{"formula": "gallium nitride (GaN)", "case": "Pt_i, charge +4, atom: N with 3 Ga at 1.95 to 2.00 Å and 1 Pt at 2.08 Å, 2.1 Å from the defect", "xc": "r2SCAN", "net Bader charge on N in the ground state [e]": -1.35, "Δq_Bader(N) relative to the pristine bulk [e]": 0.26}